Simulation summary

Formula, Space group, System, Theory, Result
Al7BN8, Cm, "Au on Al's site, an ordered alloy, on the 4b site with 4 N neighbours at a mean 1.90 Å", HSE06 hybrid DFT, "nearest-neighbour distance dNN of Au (neighbour: N), charge +2 2.07 angstrom; off-center displacement of Au (charge state +2) 0.49 angstrom; nearest-neighbour distance dNN of Au (neighbour: N), charge +1 2.05 angstrom; off-center displacement of Au (charge state +1) 0.52 angstrom; nearest-neighbour distance dNN of Au (neighbour: N), charge 0 2.05 angstrom; off-center displacement of Au (charge state 0) 0.56 angstrom"
ordered Sc0.125Al0.875N, "Cm, no. 8", "Au atom occupying an Al lattice site (AuAl), chemically ordered alloy, 2a site, 4 N neighbors, mean bond length 1.91 Å", r2SCAN meta-GGA, "nearest-neighbour distance dNN of Au (neighbour: N), charge +1 2.12 angstrom; off-center displacement of Au (charge state +1) 0.32 angstrom; nearest-neighbour distance dNN of Au (neighbour: N), charge -1 2.18 angstrom; off-center displacement of Au (charge state -1) 0.15 angstrom; nearest-neighbour distance dNN of Au (neighbour: N), charge -2 2.25 angstrom; off-center displacement of Au (charge state -2) 0.23 angstrom"